DFT results

Crystal & Space group & Method & Remark & E$_{mix}$ (ref. Sr$_{3}$IrC$_{3}$P$_{2}$N and Sr$_{3}$RhC$_{3}$P$_{2}$N, both Pm) [meV atom⁻¹] \\
\hline
C$_{6}$IrN$_{2}$P$_{4}$RhSr$_{6}$ & Pm & rev-vdW-DF2 & doubtful: it includes the strain energy of another functional's geometry & -6.853 \\